DFT results

formula & space group & method & result \\
\hline
1T-Li₂NiO₂ & - & r2SCAN+U & effective mass of electrons in the (001) plane 6.3 m₀; c-axis electron effective mass 29 m₀ \\
C7H3F3O2 & P21/c & r2SCAN+rVV10 & a-axis electron effective mass 2.5 m₀; electron mass parallel to the b-axis 5.0 m₀ \\
Rb2CeYS4 & P2/m & r2SCAN+rVV10 & electron mass parallel to the b-axis 0.74 m₀; electron effective mass at 8° from the normal to the bc plane 0.75 m₀; effective mass of electrons at an angle of 8° to the crystallographic c axis 0.82 m₀ \\
Cu2MnGeSe4 & Pmn21 & DFT-r2SCAN & c-axis electron effective mass 0.18 m₀; a-axis electron effective mass 0.21 m₀; electron mass parallel to the b-axis 0.25 m₀ \\
Ag2WO4 & Pnnm & DFT-r2SCAN & a-axis electron effective mass 0.33 m₀; electron mass parallel to the b-axis 2.6 m₀ \\
Gd₃InS₆ & Pnnm, no. 58 & DFT-r2SCAN & c-axis electron effective mass 0.38 m₀; a-axis electron effective mass 0.79 m₀; electron mass parallel to the b-axis 2.2 m₀ \\
K₂TeI₆ & P2₁/c, no. 14 & r2SCAN+rVV10 & electron mass parallel to the b-axis 0.58 m₀; electron effective mass at 4° from the normal to the ab plane 0.72 m₀; m_e* at 4° from a 1.2 m₀ \\
BiTiNbO₆ & P1, no. 1 & DFT-r2SCAN & effective electron mass at 3° to the [10−1] direction 0.76 m₀; m_e* at 13° from the (010) plane normal 2.0 m₀; effective electron mass at 24° to the [101] direction 28 m₀ \\
PrInO₃ & Pnma, no. 62 & DFT-r2SCAN & a-axis electron effective mass 0.37 m₀; c-axis electron effective mass 0.43 m₀; electron mass parallel to the b-axis 0.45 m₀ \\
K₂IrCl₄F₂ & I4/mmm, no. 139 & DFT-r2SCAN & c-axis electron effective mass 29 m₀ \\
CeRuS₃ & Pnma, no. 62 & DFT-r2SCAN & a-axis electron effective mass 24 m₀; c-axis electron effective mass 26 m₀; electron mass parallel to the b-axis 30 m₀ \\
Rb₂La₂USe₆ & C2/m, no. 12 & r2SCAN+rVV10 & m_e* at 4° from a 34 m₀; electron mass parallel to the b-axis 50 m₀ \\
HPOF2 & Pbca & r2SCAN+rVV10 & electron mass parallel to the b-axis 1.1 m₀; a-axis electron effective mass 1.3 m₀; c-axis electron effective mass 1.7 m₀ \\
SrYAgTe₃ & P2₁/m, no. 11 & r2SCAN+rVV10 & electron mass parallel to the b-axis 0.28 m₀; m_e* at 3° from a 0.31 m₀; electron effective mass at 3° from the normal to the ab plane 3.8 m₀ \\
CsH₂AsO₃S & Cm, no. 8 & DFT-r2SCAN & effective mass of electrons at an angle of 15° to the crystallographic c axis 0.44 m₀; electron mass parallel to the b-axis 0.70 m₀; electron effective mass at 15° from the normal to the bc plane 0.76 m₀ \\
Ba6Bi3Sb & P21/c & r2SCAN+rVV10 & electron effective mass at 13° from the normal to the ab plane 0.19 m₀; m_e* at 13° from a 0.21 m₀; electron mass parallel to the b-axis 0.23 m₀ \\